First-principles data

At the r2SCAN meta-GGA level, chromium diffusing by the vacancy mechanism in TaB2 (P6/mmm, hexagonal) (on the Ta sublattice, in a pair with one Ta vacancy) shows a Bader charge on Cr at the saddle point of 0.82 e, a magnetic moment of Cr at the transition state of 1.75 μ_B, a transition-state relaxation volume of 0.6 Å3, a minimum Cr-B distance at the transition state of 2.16 Å and a minimum Cr-Ta distance at the transition state of 2.49 Å.